Relaxed structures from a DFT study of an ordered monolayer of the amine C4H11N (R-NH2 → RNH2*, R = butyl) on bare CoSi2(111), ending in a Si-Co-Si trilayer

They can include metastable forms, forms that only their symmetry keeps from distorting, and reference structures, such as a clean host or a free molecule. Many lattices were held, and may come from another functional. Learned potentials proposed many of the starting structures, and made any amorphous part.

A slab (8 C, 9 Co, 22 H, 2 N and 18 Si atoms), relaxed in rev-vdW-DF2 with the first 9 atoms held:
59
Lattice="-5.6293 3.2501 0 0 -6.5001 0 0 0 36" pbc="T T F"
Si -1.876 -3.25 1
Si -3.753 0 1
Si 0 0 1
Co 0 -4.333 1.766
Co -1.877 -1.083 1.766
Co -3.753 2.167 1.766
Si -3.753 -2.167 2.532
Si 0 -2.167 2.532
Si -1.877 1.083 2.532
Si -0.017 -4.341 4.059
Si -1.894 -1.097 4.053
Si -3.767 2.155 4.051
Co -3.776 -2.174 4.878
Co -0.01 -2.172 4.881
Co -1.88 1.072 4.879
Si -1.879 -3.257 5.642
Si -3.764 -0.005 5.666
Si -0.007 0.002 5.695
Si -3.776 -2.179 7.199
Si -0.012 -2.168 7.208
Si -1.895 1.065 7.201
Co -1.901 -3.266 7.93
Co -3.769 -0.012 7.968
Co -0.019 0.002 8.023
Si -0.021 -4.328 8.661
Si -1.897 -1.107 8.655
Si -3.767 2.159 8.685
N -0.126 -3.992 10.58
H -0.076 -2.961 10.657
H -2.257 0.414 10.763
H -1.056 -4.317 10.93
H -3.751 -1.14 11.056
H -4.869 -2.487 11.286
C -4.745 -1.404 11.447
N -2.063 0.67 11.748
H -0.447 -0.61 12.143
H -1.999 -1.438 12.191
H -2.97 0.929 12.151
C -1.497 -0.485 12.466
C -4.952 -1.015 12.907
H -0.409 -4.208 13.097
H -4.565 0.008 13.083
H -4.743 -2.989 13.744
H -3.252 -2.09 13.721
C -4.328 -1.984 13.911
C -1.559 -0.298 13.979
H -1.087 -5.845 14.25
H -2.61 -0.193 14.289
H -5.477 1.711 14.437
H -1.375 -2.404 14.456
C -0.904 -1.448 14.75
C -4.571 -1.554 15.359
H -0.019 -4.731 15.581
H -4.141 -0.559 15.562
H -4.128 -2.262 16.076
C -0.969 -1.296 16.27
H -2.009 -1.234 16.624
H -0.451 -0.386 16.605
H -0.496 -2.153 16.776

A slab (8 C, 9 Co, 22 H, 2 N and 18 Si atoms), relaxed in rev-vdW-DF2 with the first 9 atoms held:
59
Lattice="-5.6293 3.2501 0 0 -6.5001 0 0 0 36" pbc="T T F"
Si -1.876 -3.25 1
Si -3.753 0 1
Si 0 0 1
Co 0 -4.333 1.766
Co -1.877 -1.083 1.766
Co -3.753 2.167 1.766
Si -3.753 -2.167 2.532
Si 0 -2.167 2.532
Si -1.877 1.083 2.532
Si -0.015 -4.343 4.049
Si -1.895 -1.09 4.05
Si -3.772 2.156 4.062
Co -3.763 -2.18 4.875
Co -0.016 -2.171 4.882
Co -1.887 1.083 4.881
Si -1.889 -3.258 5.697
Si -3.759 0.002 5.659
Si -0.001 -0.007 5.685
Si -3.773 -2.178 7.192
Si -0.03 -2.185 7.21
Si -1.892 1.076 7.21
Co -3.778 -0.013 7.948
Co -1.91 -3.264 8.014
Co -0.006 -0.015 7.993
Si -0.013 -4.349 8.701
Si -1.901 -1.087 8.666
Si -3.775 2.152 8.71
H -3.843 0.74 10.694
N -3.713 1.764 10.66
H -1.724 -2.606 10.849
H -2.757 -4.502 10.994
H -0.052 -0.982 11.173
H -4.5 -2.947 11.395
C -4.668 2.475 11.547
N -1.787 -2.813 11.862
H -0.83 -3.02 12.167
H -3.373 -1.513 12.29
H -1.811 -0.701 12.322
C -2.318 -1.654 12.593
C -4.461 2.074 13.005
H -3.374 -4.488 13.192
H -4.856 1.053 13.176
H -4.663 -2.452 13.846
H -0.527 -0.096 13.828
C -5.079 -3.456 14.013
C -2.24 -1.856 14.104
H -2.712 -2.812 14.365
H -1.187 -1.969 14.403
H -3.948 -0.625 14.596
H -2.421 0.245 14.606
C -2.887 -0.716 14.896
C -4.833 2.612 15.46
H -3.756 -3.969 15.677
H -5.27 1.621 15.666
H -5.268 -3.174 16.176
C -2.805 -0.884 16.414
H -3.307 -1.806 16.743
H -1.761 -0.935 16.756
H -3.285 -0.04 16.934

A slab (8 C, 9 Co, 22 H, 2 N and 18 Si atoms), relaxed in rev-vdW-DF2 with the first 9 atoms held:
59
Lattice="-5.6293 3.2501 0 0 -6.5001 0 0 0 36" pbc="T T F"
Si -1.876 -3.25 1
Si -3.753 0 1
Si 0 0 1
Co 0 -4.333 1.766
Co -1.877 -1.083 1.766
Co -3.753 2.167 1.766
Si -3.753 -2.167 2.532
Si 0 -2.167 2.532
Si -1.877 1.083 2.532
Si -0.018 -4.341 4.051
Si -1.892 -1.092 4.059
Si -3.769 2.161 4.052
Co -3.763 -2.165 4.882
Co -0.012 -2.169 4.879
Co -1.89 1.069 4.879
Si -1.881 -3.249 5.646
Si -3.755 -0.004 5.68
Si -0.01 -0.006 5.668
Si -3.775 -2.174 7.206
Si -0.01 -2.174 7.203
Si -1.891 1.076 7.199
Co -1.893 -3.261 7.936
Co -3.766 -0.012 7.995
Co -0.017 -0.003 7.971
Si -1.89 -1.091 8.637
Si -0.021 -4.34 8.685
Si -3.765 2.155 8.659
N -1.733 -1.341 10.547
H -0.842 -1.856 10.651
H -2.526 -1.963 10.869
H -4.247 -3.163 10.963
H -1.154 0.631 11.055
H -2.834 0.184 11.437
C -1.79 -0.174 11.464
N -3.978 -2.591 11.78
H -4.775 -1.985 11.996
H -2.459 -3.571 12.844
C -3.549 -3.393 12.929
H -0.297 -0.828 12.878
C -1.378 -0.615 12.864
H -4.011 2.099 12.928
H -1.87 -1.573 13.084
H -1.189 -5.17 13.786
H -2.802 0.636 13.87
C -1.733 0.383 13.959
H -3.479 -1.671 14.234
C -3.861 -2.705 14.259
H -4.95 -2.607 14.358
H -2.196 -3.47 15.409
H -0.509 -0.7 15.419
C -1.458 -0.144 15.368
H -3.626 2 15.434
C -3.3 -3.445 15.476
H -2.246 -0.837 15.686
H -1.415 0.669 16.11
C -3.72 -2.86 16.826
H -3.422 -1.806 16.934
H -4.81 -2.906 16.962
H -3.258 -3.417 17.656

A slab (8 C, 12 Co, 22 H, 2 N and 24 Si atoms), relaxed in rev-vdW-DF2 with the first 12 atoms held:
68
Lattice="-7.5057 0 0 0 -6.5001 0 0 0 36" pbc="T T F"
Si -5.629 -3.25 1
Si -1.876 -3.25 1
Si -3.753 0 1
Si 0 0 1
Co -3.753 -4.333 1.766
Co 0 -4.333 1.766
Co -5.629 -1.083 1.766
Co -1.877 -1.083 1.766
Si -5.629 -5.417 2.532
Si -1.877 -5.417 2.532
Si -3.753 -2.167 2.532
Si 0 -2.167 2.532
Si -7.497 -4.349 4.045
Si -5.634 -1.089 4.042
Si -3.752 -4.341 4.059
Si -1.88 -1.098 4.058
Co -5.613 -5.425 4.879
Co -1.875 -5.432 4.867
Co -3.764 -2.166 4.878
Co -0.004 -2.175 4.866
Si -1.885 -3.251 5.639
Si -5.628 -3.257 5.681
Si -7.497 -0.011 5.668
Si -3.742 -0.001 5.719
Si -5.606 -5.439 7.202
Si -1.85 -5.437 7.189
Si -7.502 -2.173 7.188
Si -3.771 -2.172 7.21
Co -1.89 -3.265 7.924
Co -5.641 -3.268 7.971
Co -7.479 -0.013 7.958
Co -3.715 -0.017 8.043
Si -3.745 -4.359 8.672
Si -0.015 -4.337 8.669
Si -5.619 -1.089 8.737
Si -1.833 -1.104 8.677
H -4.254 -2.85 10.491
N -3.902 -3.814 10.655
N -1.509 -1.295 10.702
H -0.777 -2.021 10.761
H -1.64 -5.72 10.904
H -5.784 -4.615 11.013
H -2.942 -3.783 11.026
H -2.387 -1.689 11.062
H -0.079 -6.412 11.347
C -1.167 -0.059 11.449
C -4.816 -4.561 11.548
H -4.427 -5.59 11.619
H -5.361 -1.911 12.122
H -6.803 -2.818 12.568
C -4.971 -3.903 12.92
C -5.769 -2.594 12.894
H -2.715 -0.236 12.945
C -1.617 -0.087 12.904
H -1.662 -4.432 13.069
H -3.969 -3.716 13.356
H -1.165 -0.951 13.428
C -1.253 -5.293 13.635
H -0.155 -5.166 13.615
H -5.466 -4.619 13.604
C -5.786 -1.886 14.248
H -6.352 -0.942 14.205
H -4.761 -1.645 14.581
H -6.244 -2.519 15.026
H -2.855 -5.343 15.114
C -1.757 -5.251 15.076
H -1.481 -4.309 15.574
H -1.333 -6.079 15.666

A slab (8 C, 12 Co, 22 H, 2 N and 24 Si atoms), relaxed in rev-vdW-DF2 with the first 12 atoms held:
68
Lattice="3.7529 6.5001 0 -3.7529 6.5001 0 0 0 36" pbc="T T F"
Si 0 0 1
Si -1.876 3.25 1
Si 1.877 3.25 1
Si 0 6.5 1
Co 0 2.167 1.766
Co -1.877 5.417 1.766
Co 1.876 5.417 1.766
Co 0 8.667 1.766
Si 0 4.333 2.532
Si -1.877 7.583 2.532
Si 1.876 7.583 2.532
Si 0 10.834 2.532
Si -0.004 2.157 4.046
Si -1.882 5.409 4.048
Si 1.869 5.404 4.069
Si 0.006 8.666 4.06
Co -0.023 4.316 4.886
Co -1.871 7.588 4.851
Co 1.878 7.585 4.88
Co 0.003 10.829 4.886
Si 0.004 0.006 5.644
Si 1.874 3.249 5.631
Si -0.004 6.503 5.612
Si 1.857 9.739 5.724
Si -0.075 4.28 7.206
Si -1.874 7.588 7.17
Si 1.883 7.573 7.205
Si 0.007 10.827 7.213
Co 1.851 3.257 7.919
Co -3.727 6.504 7.927
Co -0.012 6.463 7.895
Co 1.829 9.706 8.085
Si 1.87 5.412 8.564
Si 0.002 2.16 8.727
Si -1.881 5.411 8.72
Si -0.052 8.621 8.658
N 2.144 5.713 10.539
H 2.198 6.744 10.606
N -0.613 8.359 10.644
H -1.584 8.716 10.593
H 3.103 5.377 10.725
H -0.676 7.335 10.748
H 0.138 5.424 11.02
H 1.154 4.025 11.271
C 1.121 5.118 11.427
H 0.328 10.07 11.383
H 1.219 8.589 11.627
C 0.199 9.013 11.683
C 1.254 5.479 12.901
H 1.264 6.578 13.019
C -0.372 8.901 13.094
H -1.38 9.355 13.122
H 2.223 5.122 13.299
H -0.855 5.21 13.255
H -0.515 7.836 13.357
H 0.114 3.779 13.597
C 0.099 4.88 13.708
H 0.692 10.63 13.827
H 1.532 9.103 14.097
C 0.533 9.577 14.126
C 0.127 5.256 15.187
H 0.063 6.348 15.318
C -0.024 9.525 15.547
H -1.015 10.002 15.601
H -0.714 4.804 15.736
H 1.059 4.922 15.67
H -0.141 8.486 15.895
H 0.636 10.041 16.261

A slab (8 C, 12 Co, 22 H, 2 N and 24 Si atoms), relaxed in rev-vdW-DF2 with the first 12 atoms held:
68
Lattice="-7.5057 0 0 0 -6.5001 0 0 0 36" pbc="T T F"
Si -5.629 -3.25 1
Si -1.876 -3.25 1
Si -3.753 0 1
Si 0 0 1
Co -3.753 -4.333 1.766
Co 0 -4.333 1.766
Co -5.629 -1.083 1.766
Co -1.877 -1.083 1.766
Si -5.629 -5.417 2.532
Si -1.877 -5.417 2.532
Si -3.753 -2.167 2.532
Si 0 -2.167 2.532
Si 0 -4.335 4.049
Si -5.629 -1.098 4.043
Si -1.878 -1.094 4.041
Si -3.752 -4.36 4.059
Co -5.635 -5.433 4.885
Co -1.869 -5.43 4.884
Co -3.75 -2.19 4.869
Co -0.005 -2.154 4.877
Si -5.634 -3.258 5.66
Si -1.875 -3.261 5.685
Si -3.752 -0.008 5.671
Si -0.001 -0.004 5.734
Si -5.636 -5.44 7.21
Si -1.871 -5.442 7.207
Si -3.751 -2.188 7.192
Si -0.01 -2.168 7.188
Co -5.627 -3.261 7.945
Co -1.887 -3.279 7.986
Co -3.75 -0.022 7.969
Co -0.006 -0.012 8.066
Si -3.762 -4.358 8.704
Si -7.495 -4.318 8.663
Si -5.633 -1.104 8.688
Si -1.887 -1.131 8.695
H -3.75 -2.307 10.61
H -1.084 -5.899 10.655
N -3.849 -4.408 10.663
H -4.581 -5.097 10.892
H -2.939 -4.811 11.039
C -4.151 -3.082 11.288
H -5.245 -2.962 11.296
N -1.363 -5.676 11.628
H -0.293 -3.893 11.888
H -6.782 -5.344 12.014
H -1.474 -0.09 12.083
C -0.275 -4.929 12.28
H -3.66 -0.74 12.539
H -2.448 -2.95 12.601
C -3.552 -2.892 12.674
H -5.056 -1.48 13.328
C -3.953 -1.532 13.253
H -3.868 -3.703 13.357
C -0.427 -4.922 13.795
H -1.43 -4.539 14.061
H -6.859 -3.067 14.079
H -0.386 -5.964 14.169
H -5.863 -4.516 14.257
C -6.857 -4.093 14.495
C -3.327 -1.26 14.619
H -2.225 -1.304 14.566
H -3.602 -0.264 15.002
H -3.651 -2.008 15.362
C -7.042 -4.034 16.01
H -0.5 -3.568 16.273
H -7.03 -5.045 16.449
H -6.244 -3.449 16.493

A slab (8 C, 15 Co, 22 H, 2 N and 30 Si atoms), relaxed in rev-vdW-DF2 with the first 15 atoms held:
77
Lattice="-9.3821 3.2501 0 0 -6.5001 0 0 0 36" pbc="T T F"
Si -5.629 -3.25 1
Si -1.876 -3.25 1
Si -7.506 0 1
Si -3.753 0 1
Si 0 0 1
Co -3.753 -4.333 1.766
Co 0 -4.333 1.766
Co -5.629 -1.083 1.766
Co -1.877 -1.083 1.766
Co -7.506 2.167 1.766
Si -1.877 -5.417 2.532
Si -7.506 -2.167 2.532
Si -3.753 -2.167 2.532
Si 0 -2.167 2.532
Si -5.629 1.083 2.532
Si -3.746 -4.344 4.049
Si -9.37 -1.099 4.047
Si -7.505 2.153 4.046
Si -5.621 -1.088 4.063
Si -1.876 -1.094 4.062
Co -1.869 -5.418 4.872
Co -7.488 -2.179 4.879
Co -3.753 -2.178 4.886
Co -0.006 -2.179 4.874
Co -5.627 1.089 4.881
Si -5.625 -3.246 5.722
Si -1.875 -3.247 5.703
Si -7.499 -0.001 5.657
Si -3.748 0.003 5.651
Si 0 -0.004 5.654
Si -1.857 -5.408 7.197
Si -7.484 -2.174 7.199
Si -3.75 -2.195 7.208
Si -9.377 1.081 7.194
Si -5.62 1.095 7.208
Co -9.362 -3.255 7.94
Co -7.499 -0.008 7.943
Co -3.734 -0.015 7.946
Co -1.873 -3.243 8.024
Co -5.62 -3.243 8.062
Si -3.744 -4.358 8.722
Si -9.371 -1.081 8.676
Si -5.606 -1.064 8.691
Si -1.875 -1.081 8.681
Si -7.511 2.164 8.704
H -0.82 0.109 10.487
H -6.103 0.418 10.539
N -1.504 -0.655 10.645
N -5.782 -0.56 10.648
H -7.493 -1.768 10.717
H -0.189 -2.262 10.853
H -2.607 -3 11.092
H -4.853 -0.539 11.089
H -2.342 -0.236 11.07
H -5.389 -3.035 11.423
C -6.748 -1.377 11.435
C -0.924 -1.733 11.488
H -0.765 -4.443 11.84
H -7.59 2.535 11.867
C -1.998 -2.695 11.965
C -6.043 -2.518 12.151
H -7.284 -0.73 12.153
H -3.179 -5.146 12.259
H -0.386 -1.287 12.344
C -1.4 -3.95 12.6
C -7.051 -3.514 12.721
H -2.673 -2.189 12.684
H -5.401 -2.117 12.961
H -5.675 1.313 12.973
C -2.484 -4.91 13.088
H -7.808 -2.975 13.324
H -0.73 -3.68 13.439
H -2.059 0.649 13.472
C -6.407 1.888 13.565
H -3.085 -4.461 13.895
H -7.16 1.183 13.952
H -5.868 -4.19 14.43

A slab (8 C, 15 Co, 22 H, 2 N and 30 Si atoms), relaxed in rev-vdW-DF2 with the first 15 atoms held:
77
Lattice="-9.3821 3.2501 0 0 -6.5001 0 0 0 36" pbc="T T F"
Si -5.629 -3.25 1
Si -1.876 -3.25 1
Si -7.506 0 1
Si -3.753 0 1
Si 0 0 1
Co -3.753 -4.333 1.766
Co 0 -4.333 1.766
Co -5.629 -1.083 1.766
Co -1.877 -1.083 1.766
Co -7.506 2.167 1.766
Si -1.877 -5.417 2.532
Si -7.506 -2.167 2.532
Si -3.753 -2.167 2.532
Si 0 -2.167 2.532
Si -5.629 1.083 2.532
Si -9.374 -1.087 4.049
Si -1.877 -1.084 4.044
Si -3.737 -4.352 4.05
Si -5.62 -1.109 4.061
Si -7.505 2.146 4.05
Co -1.856 -5.415 4.882
Co -7.5 -2.188 4.89
Co -3.744 -2.184 4.887
Co -0.015 -2.159 4.88
Co -5.62 1.065 4.878
Si -7.512 -0.003 5.641
Si -5.622 -3.254 5.696
Si -1.87 -3.257 5.728
Si -3.74 -0.005 5.671
Si 0.001 -0.002 5.732
Si -1.853 -5.425 7.199
Si -7.501 -2.197 7.218
Si -3.724 -2.194 7.21
Si -0.014 -2.161 7.195
Si -5.612 1.066 7.206
Co -7.512 -0.015 7.918
Co -5.611 -3.265 8.015
Co -3.732 -0.024 7.964
Co -1.867 -3.263 8.057
Co -9.371 3.238 8.069
Si -3.742 -4.358 8.714
Si -9.372 -1.083 8.688
Si -5.625 -1.083 8.683
Si -1.867 -1.09 8.736
Si -7.498 2.137 8.699
N -5.841 -0.76 10.577
H -6.167 0.222 10.59
H -8.429 -2.741 11.027
H -6.643 -1.365 10.955
H -3.769 -0.619 10.956
C -4.678 -0.94 11.493
H -0.67 -4.17 11.599
H -4.593 -2.022 11.682
H -8.589 0.048 11.73
N -7.802 -2.46 11.797
H -5.361 1.724 11.766
H -7.352 -3.319 12.13
H -2.175 -2.219 12.125
H -0.736 -1.196 12.116
H -3.678 -4.913 12.25
C -9.288 -0.575 12.322
C -4.708 1.37 12.59
C -1.373 -1.821 12.766
C -4.86 -0.143 12.784
C -8.546 -1.785 12.877
H -5.851 -0.368 13.224
C -0.571 -2.962 13.392
H -9.266 -2.459 13.383
H -1.827 -1.17 13.531
H -4.111 -0.49 13.518
H -7.817 -1.465 13.645
H -4.892 -3.258 13.713
C -5.025 -4.342 13.86
H -1.237 -3.587 14.016
H -9.182 0.693 14.075
H -6.066 1.987 14.186
H -4.368 -4.647 14.692

A slab (8 C, 15 Co, 22 H, 2 N and 30 Si atoms), relaxed in rev-vdW-DF2 with the first 15 atoms held:
77
Lattice="-9.3821 3.2501 0 0 -6.5001 0 0 0 36" pbc="T T F"
Si -5.629 -3.25 1
Si -1.876 -3.25 1
Si -7.506 0 1
Si -3.753 0 1
Si 0 0 1
Co -3.753 -4.333 1.766
Co 0 -4.333 1.766
Co -5.629 -1.083 1.766
Co -1.877 -1.083 1.766
Co -7.506 2.167 1.766
Si -1.877 -5.417 2.532
Si -7.506 -2.167 2.532
Si -3.753 -2.167 2.532
Si 0 -2.167 2.532
Si -5.629 1.083 2.532
Si -5.624 -1.091 4.049
Si -1.871 -1.1 4.049
Si -7.498 2.16 4.048
Si -3.746 -4.345 4.063
Si -9.377 -1.096 4.063
Co -1.872 -5.429 4.872
Co -7.503 -2.169 4.881
Co -3.75 -2.175 4.876
Co -9.374 1.075 4.872
Co -5.622 1.082 4.884
Si -9.375 -3.251 5.682
Si -1.872 -3.257 5.667
Si -5.622 -3.248 5.678
Si -7.505 -0.002 5.675
Si -3.753 -0.001 5.688
Si -1.863 -5.456 7.193
Si -7.506 -2.165 7.204
Si -3.734 -2.17 7.2
Si -9.374 1.078 7.195
Si -5.612 1.081 7.209
Co -1.861 -3.29 7.969
Co -5.624 -3.241 7.973
Co -7.493 0.008 7.969
Co -3.735 -0.01 7.998
Co -9.379 3.233 7.991
Si -3.75 -4.339 8.659
Si -9.371 -1.095 8.669
Si -5.626 -1.076 8.709
Si -1.869 -1.12 8.712
Si -7.495 2.175 8.706
N -4.024 -4.19 10.643
H -7.949 -1.357 10.626
N -8.97 -1.182 10.646
H -2.321 -5.408 10.775
H -5.013 -4.447 10.793
H -3.952 -3.179 10.823
H -8.769 0.872 10.917
H -0.045 -5.277 11.02
H -0.994 -3.024 11.26
H -4.405 -0.191 11.421
C -9.302 0.041 11.416
C -3.082 -5.005 11.471
H -2.17 -1.055 11.946
H -2.585 -4.35 12.205
C -3.784 0.341 12.169
H -6.957 -0.906 12.645
H -6.991 0.857 12.682
C -2.775 -0.636 12.774
H -4.183 -2.296 12.948
C -8.937 -0.037 12.893
H -4.462 0.731 12.952
C -7.429 -0.043 13.152
H -0.023 -4.18 13.354
H -0.002 -2.411 13.4
H -2.072 -0.089 13.431
C -3.441 -1.761 13.566
H -2.705 -2.496 13.928
H -3.977 -1.369 14.445
C -7.091 -0.078 14.641
H -6.004 -0.046 14.813
H -7.475 -0.996 15.115
H -7.538 0.78 15.169
